Computed values

We ran DFT-HSE06 on AgCdAlTe3 (Cm, #8) and found that its lattice constant a is 14.93 angstrom, its cell length b is 4.455 angstrom, its lattice parameter c is 6.479 angstrom, its density is 5.389 g/cm³, its nearest-neighbor distance averaged over all atoms is 2.676 angstrom and its β angle of the conventional unit cell is 115.7 degrees.
When YPdAs2 (P4/nmm, #129) is calculated with DFT-r2SCAN, the lattice constant a is 4.035 angstrom, the lattice parameter c is 9.643 angstrom, the density is 7.300 g/cm³, the nearest-neighbor distance averaged over all atoms is 2.750 angstrom and the closest atom–atom distance is 2.564 angstrom.